Calculated properties

Q: What does HSE06 give for TaAsTe(100) [Immm, #71] (film 7.1 angstroms in thickness)?
A: The vacuum work function is 5.00 eV.

Q: What does r2SCAN+SOC give for BaPtGe₃(100) [I4mm, #107] (film 6.8 angstroms in thickness)?
A: The vacuum work function is 3.66 eV.

Q: What does HSE06 give for the Bi_S defect (site 1 of 5) in a sheet of TiSn₄S₅Se₅ (substituted fraction x = 1/10) (remark: doubtful)?
A: The vacuum work function is 4.88 eV.

Task: estimate the GGA-PBEsol result for LaAu₂ZnGa₂(112̄0) [P3̄m1, #164] (film 4.4 angstroms in thickness).
Answer: vacuum work function 4.25 eV

Q: What does GGA-PBEsol give for NbRu₃Ge₂(110) [P4/mmm, #123] (film 4.2 angstroms in thickness)?
A: The vacuum work function is 4.67 eV.

Task: estimate the GGA-PBEsol result for Hf₃Cu(110) [P4/mmm, #123] (film 8.8 angstroms in thickness).
Answer: vacuum work function 4.08 eV

Q: What does r²SCAN give for Mg₃Y₃Pd₂Au(101̄0) [P6̄2m, #189] (film 12.9 angstroms in thickness)?
A: The vacuum work function is 3.22 eV.

Task: estimate the BEEF-vdW result for the (110) surface of CrIrAl2 [Fm-3m] (8.5 Å film).
Answer: vacuum work function 4.94 eV

Q: What does optB88-vdW give for the (110) surface of V5RhPt4 [P4/mmm] (3.8 Å film)?
A: The vacuum work function is 4.84 eV.

Task: estimate the r2SCAN+D3(BJ)-ATM+SOC result for the (110) surface of Nb3W4Mo [P4mm] (6.7 Å film).
Answer: vacuum work function 4.70 eV

Task: estimate the HSE06 result for HfZrTi₂N₄(110) [P4mm, #99] (film 4.4 angstroms in thickness).
Answer: vacuum work function 2.74 eV

Q: What does rMS-RPBEl give for the (110) surface of TiTaWAl [F-43m] (9.0 Å film)?
A: The vacuum work function is 4.47 eV.

Q: What does PBEsol+SOC give for a (001) film of La5P4As (about 11 Å thick ({110} on the underlying cubic axes), with Ce for the outermost La)?
A: The vacuum work function is 3.37 eV.

Q: What does rev-vdW-DF2 give for the (001) surface of LaPd4Sn2 [P42/mnm] (6.3 Å film)?
A: The vacuum work function is 3.93 eV.

Task: estimate the HSE06 result for Cu₂Zn₃(100) [Fdd2, #43] (film 8.7 angstroms in thickness).
Answer: vacuum work function 4.53 eV

Task: estimate the GGA-PBEsol result for Zr₅Al₃(101) [I4/mcm, #140] (film 7.2 angstroms in thickness).
Answer: vacuum work function 3.81 eV
When Zr5Al3 (phase not stated) is measured, the work function is 3 eV (1550 K, approximate).

Q: What does HISS give for Ta₆Zn₇(101̄1) [R3̄m, #166] (film 4.3 angstroms in thickness)?
A: The vacuum work function is 4.15 eV.

Task: estimate the GGA-PBEsol result for the (100) surface of IrB [Cmcm] (8.1 Å film).
Answer: vacuum work function 5.10 eV

Task: estimate the HSE06 result for Sc₃TeSe(010) [P2₁/m, #11] (film 7.8 angstroms in thickness).
Answer: vacuum work function 3.41 eV

Q: What does HSE03 give for the (001) surface of Nb2V2C3 [C2/m] (14.9 Å film)?
A: The vacuum work function is 3.65 eV.

Task: estimate the HSE06 result for the (001) surface of Ni8InSn2 [Immm] (10.9 Å film).
Answer: vacuum work function 4.58 eV

Q: What does r2SCAN+SOC give for Y₅IrZn₄(110) [P4/mmm, #123] (film 7.4 angstroms in thickness)?
A: The vacuum work function is 3.59 eV.

Task: estimate the GGA-PBEsol result for YPt₅Al₂(100) [I4/mmm, #139] (film 6.1 angstroms in thickness).
Answer: vacuum work function 4.46 eV

Task: estimate the GGA-PBEsol result for the (100) surface of Hf2IrSi2 [P4/mbm] (9.3 Å film).
Answer: vacuum work function 4.03 eV